DFT results

rhombohedral BaLi3NaB6O12 [R-3] by r2SCAN + SOC -> spin splitting ΔEVB 0.00 meV, valence-band spin-splitting coefficient α 0.00 eV Å, CB spin splitting 0.00 meV, conduction band spin splitting parameter αc 0.00 eV Å
triclinic Sr4B2O8 [P-1] by r2SCAN + SOC -> spin splitting ΔEVB 0.00 meV, valence-band spin-splitting coefficient α 0.00 eV Å, CB spin splitting 0.00 meV, conduction band spin splitting parameter αc 0.00 eV Å
C16H20Cl2N4O4 [C2] by r2SCAN + SOC -> spin splitting ΔEVB 0.00 meV, CB spin splitting 0.00 meV
monoclinic BiSrF7 [P21/m] by r2SCAN + SOC -> spin splitting ΔEVB 0.00 meV, valence-band spin-splitting coefficient α 0.00 eV Å, CB spin splitting 0.00 meV, conduction band spin splitting parameter αc 0.00 eV Å
monoclinic AlN2H6F3 [C2/m] by r2SCAN + SOC -> spin splitting ΔEVB 0.00 meV, valence-band spin-splitting coefficient α 0.00 eV Å, CB spin splitting 0.00 meV, conduction band spin splitting parameter αc 0.00 eV Å
Rb3BAsP [Cc] by r2SCAN + SOC -> spin splitting ΔEVB 0.00 meV, CB spin splitting 0.00 meV
monoclinic C9H9N3O5 [P21] by r2SCAN + SOC -> spin splitting ΔEVB 0.00 meV, CB spin splitting 0.00 meV
monoclinic LaCsGeS4 [P21/m] by r2SCAN + SOC -> spin splitting ΔEVB 0.00 meV, valence-band spin-splitting coefficient α 0.00 eV Å, CB spin splitting 0.00 meV, conduction band spin splitting parameter αc 0.00 eV Å
monoclinic Rb2GeO2Se [C2/m] by r2SCAN + SOC -> spin splitting ΔEVB 0.00 meV, valence-band spin-splitting coefficient α 0.00 eV Å, CB spin splitting 0.00 meV, conduction band spin splitting parameter αc 0.00 eV Å
orthorhombic ZnSr2SbAs [Cmc21] by r2SCAN + SOC -> spin splitting ΔEVB 14 meV, valence-band spin-splitting coefficient α 0.69 eV Å, CB spin splitting 5 meV
triclinic Bi6O5F8 [P1] by r2SCAN + SOC -> spin splitting ΔEVB 7 meV, valence-band spin-splitting coefficient α 0.06 eV Å, CB spin splitting 27 meV, conduction band spin splitting parameter αc 0.40 eV Å
cubic PuCaRb2O6 [Fm-3m] by r2SCAN + SOC -> spin splitting ΔEVB 0.00 meV, valence-band spin-splitting coefficient α 0.00 eV Å, CB spin splitting 0.00 meV, conduction band spin splitting parameter αc 0.00 eV Å
tetragonal Ta3Ca2FrO10 [P4/mmm] by r2SCAN + SOC -> spin splitting ΔEVB 0.00 meV, valence-band spin-splitting coefficient α 0.00 eV Å, CB spin splitting 0.00 meV, conduction band spin splitting parameter αc 0.00 eV Å
tetragonal Bi2Sr2Ba2Se [I4/mmm] by r2SCAN + SOC -> spin splitting ΔEVB 0.00 meV, valence-band spin-splitting coefficient α 0.00 eV Å, CB spin splitting 0.00 meV, conduction band spin splitting parameter αc 0.00 eV Å
monoclinic C13H21NO3 [P21] by r2SCAN + SOC -> spin splitting ΔEVB 0.00 meV, CB spin splitting 0.00 meV
rhombohedral In3LiCs2F12 [R-3m] by r2SCAN + SOC -> spin splitting ΔEVB 0.00 meV, valence-band spin-splitting coefficient α 0.00 eV Å, CB spin splitting 0.00 meV, conduction band spin splitting parameter αc 0.00 eV Å
Rb3Mg2PaO6 [C2/m] by r2SCAN + SOC -> spin splitting ΔEVB 0.00 meV, valence-band spin-splitting coefficient α 0.00 eV Å, CB spin splitting 0.00 meV, conduction band spin splitting parameter αc 0.00 eV Å
CeAg2TeO6 [R-3] by r2SCAN + SOC -> spin splitting ΔEVB 0.00 meV, valence-band spin-splitting coefficient α 0.00 eV Å, CB spin splitting 0.00 meV, conduction band spin splitting parameter αc 0.00 eV Å
CsSrPSe4 [P21/m] by r2SCAN + SOC -> spin splitting ΔEVB 0.00 meV, valence-band spin-splitting coefficient α 0.00 eV Å, CB spin splitting 0.00 meV, conduction band spin splitting parameter αc 0.00 eV Å
triclinic C13H6S12 [P-1] by r2SCAN + SOC -> spin splitting ΔEVB 0.00 meV, valence-band spin-splitting coefficient α 0.00 eV Å, CB spin splitting 0.00 meV, conduction band spin splitting parameter αc 0.00 eV Å
tetragonal Ag2NaBr3 [I4/mmm] by r2SCAN + SOC -> spin splitting ΔEVB 0.00 meV, valence-band spin-splitting coefficient α 0.00 eV Å, CB spin splitting 0.00 meV, conduction band spin splitting parameter αc 0.00 eV Å
monoclinic MoSr3N4 [C2/c] by r2SCAN + SOC -> spin splitting ΔEVB 0.00 meV, valence-band spin-splitting coefficient α 0.00 eV Å, CB spin splitting 0.00 meV, conduction band spin splitting parameter αc 0.00 eV Å
trigonal AgYSrF6 [P-31c] by r2SCAN + SOC -> spin splitting ΔEVB 0.00 meV, valence-band spin-splitting coefficient α 0.00 eV Å, CB spin splitting 0.00 meV, conduction band spin splitting parameter αc 0.00 eV Å
tetragonal AuRb5O2Se [P4/mmm] by r2SCAN + SOC -> spin splitting ΔEVB 0.00 meV, valence-band spin-splitting coefficient α 0.00 eV Å, CB spin splitting 0.00 meV, conduction band spin splitting parameter αc 0.00 eV Å
hexagonal Ca3IrC3N3 [P63/m] by r2SCAN + SOC -> spin splitting ΔEVB 0.00 meV, valence-band spin-splitting coefficient α 0.00 eV Å, CB spin splitting 0.00 meV, conduction band spin splitting parameter αc 0.00 eV Å
Cs2RbAs [P63/mmc] by r2SCAN + SOC -> spin splitting ΔEVB 0.00 meV, valence-band spin-splitting coefficient α 0.00 eV Å, CB spin splitting 0.00 meV, conduction band spin splitting parameter αc 0.00 eV Å
Ag3CrO4Cl [P4/nmm] by r2SCAN + SOC -> spin splitting ΔEVB 0.00 meV, valence-band spin-splitting coefficient α 0.00 eV Å, CB spin splitting 0.00 meV, conduction band spin splitting parameter αc 0.00 eV Å
monoclinic PtCd2Br8 [C2/m] by r2SCAN + SOC -> spin splitting ΔEVB 0.00 meV, valence-band spin-splitting coefficient α 0.00 eV Å, CB spin splitting 0.00 meV, conduction band spin splitting parameter αc 0.00 eV Å
rhombohedral InLi2RbCl6 [R-3] by r2SCAN + SOC -> spin splitting ΔEVB 0.00 meV, valence-band spin-splitting coefficient α 0.00 eV Å, CB spin splitting 0.00 meV, conduction band spin splitting parameter αc 0.00 eV Å
monoclinic Ti3Bi4O12 [Cc] by r2SCAN + SOC -> spin splitting ΔEVB 10 meV, CB spin splitting 80 meV, conduction band spin splitting parameter αc 0.74 eV Å
tetragonal TlRbI2 [P4/mmm] by r2SCAN + SOC -> spin splitting ΔEVB 0.00 meV, valence-band spin-splitting coefficient α 0.00 eV Å, CB spin splitting 0.00 meV, conduction band spin splitting parameter αc 0.00 eV Å
rhombohedral TaLi6KO6 [R-3m] by r2SCAN + SOC -> spin splitting ΔEVB 0.00 meV, valence-band spin-splitting coefficient α 0.00 eV Å, CB spin splitting 0.00 meV, conduction band spin splitting parameter αc 0.00 eV Å